We ran LAK on AcLaTl2S4 [P2/m] (remark: doubtful: it includes the strain energy of another functional's geometry) and found that its E_f is -1.84 eV/atom. We ran LAK on LaNiGa3 [No. 107] and found that its E_f is -0.63 eV/atom.